DFT results

PdNiGeSi, (010) film, about 12 Å thick (on the ordered crystal's own axes), with Pt for the outermost Ge by GGA-PBE => avg. NN distance r<sub>NN</sub> 2.371 angstrom, geometric thickness (center to center of the outermost atoms) 10.34 angstrom, d<sub>NN</sub> between a substituted site and the rest of the film 2.425 angstrom
TiGe [P63/mmc], (0001) surface, 7.6 Å film by GGA-PBE => avg. NN distance r<sub>NN</sub> 2.518 angstrom, z<sub>max</sub> − z<sub>min</sub> of the slab's atomic positions 5.225 angstrom, minimum interatomic distance 2.464 angstrom